{"compound": "(0001) face of hexagonal-phase La2O3 after hydroxylation, with OH at an areal density of 10.0 nm⁻²", "system": "O atom (bonded to H and C; donating an H bond to O) of intact adsorbed acetic acid, surface concentration Γ = 0.83 nm⁻²", "method": "r2SCAN ΔSCF on r2SCAN+rVV10 geometries", "remark": "its lab check passed, but had no case like this; one of several forms of this termination; the surface is metastable, as it has a lower form; the substrate's O line converged slowly; at best metastable, as a reacted form is lower; a bond of the surface opens", "initial-state O 1s chemical shift referenced to the substrate signal [eV]": 1.60}
{"compound": "Cl-terminated α-cristobalite SiO2(101) (4.9 Cl/nm²)", "system": "O atom (in O3; bonded to O, and to Cl of the surface) of reacted O3 (turned into ClO3 (with Cl from the slab, on Si)), surface concentration Γ = 0.61 nm⁻²", "method": "r2SCAN ΔSCF on r2SCAN+rVV10 geometries", "remark": "not checked against measurements; other products may be lower", "initial-state component of the O 1s binding-energy shift with respect to O bonded to one other O in the free O3 molecule [eV]": 1.68}
{"compound": "beta-Ga2O3", "system": "Re-for-Ga substitution (ReGa), charge +4, on the Ga site with 4 O at 1.84 to 1.87 Å, atom: O with 1 Re at 1.75 Å, 1.7 Å from the defect", "method": "r2SCAN ΔSCF", "remark": "such values missed their lab check", "initial-state contribution to the O 1s core-level shift relative to the same site in the perfect crystal [eV]": 4.05}
{"compound": "SiO2 on Si0.75Ge0.25(001) strained to Si", "system": "O atom (bonded to 2 Si at 1.59 to 1.70 Å with an angle of 163°; 2.4 Å from the defect's centre; 0.4 Å into the Si0.75Ge0.25 from the interface) at a Ge vacancy (charge -1; spin moment 1 μB; 2.1 Å into the Si0.75Ge0.25 from the interface) in a stack", "method": "PBEsol ΔSCF on HSE06 geometries", "remark": "atoms' shifts narrowly missed their lab check; one small model of the interface; the alloy is an ordered stand-in; includes this model's interface dipole", "O 1s ΔBE (initial-state part, ref. mean BE inside a-SiO2 without the defect) [eV]": -0.92, "core-hole relaxation contribution to the O 1s chemical shift vs. the defect-free a-SiO2 interior average [eV]": -1.11}
{"compound": "bare GaAs(110)", "system": "O atom (bonded to O, and to As of the surface) of intact adsorbed O3, coverage 0.74 per nm²", "method": "r2SCAN ΔSCF on r2SCAN+rVV10 geometries", "remark": "not checked against measurements; at best metastable, as a reacted form is lower; a bond of the surface opens", "initial-state component of the O 1s binding-energy shift with respect to O bonded to one other O in the free O3 molecule [eV]": -1.09}
{"compound": "amorphous InGa3Zn2O8 with an amorphous Al2O3 overlayer", "system": "O atom (bonded to 3 Al at 1.79 to 1.82 Å; 2.6 Å from the defect's centre; 5.3 Å into the amorphous Al2O3 from the other interface) at an O vacancy with added N (charge 0; spin moment 1 μB; 5.2 Å into the amorphous Al2O3 from the interface) in a stack", "method": "PBEsol ΔSCF on HSE06 geometries", "remark": "atoms' shifts narrowly missed their lab check; one small model of the interface; includes a wider rearrangement of the stack", "O 1s ΔBE (initial-state part, ref. mean BE inside a-Al2O3 without the defect) [eV]": -0.08, "core-hole relaxation contribution to the O 1s chemical shift vs. the defect-free a-Al2O3 interior average [eV]": -0.11}
{"compound": "hydroxylated (0001) slab of wurtzite ZnO (bridging OH: 5.6 nm⁻²)", "system": "surface O atom (bonded to Mo of the adsorbate; 0.6 Å above the adsorbate-free surface's top heavy atom) beside intact adsorbed MoF6, surface concentration Γ = 0.92 nm⁻²", "method": "r2SCAN ΔSCF on r2SCAN+rVV10 geometries", "remark": "its lab check passed, but had no case like this; the slab has an unscreened polarization field; partly dissociated, with a bond stretched by over 18%; the slab's own field lowers the top's lines by roughly 0.2 eV against the substrate's; a bond of the surface opens", "initial-state O 1s chemical shift referenced to the substrate signal [eV]": 1.04}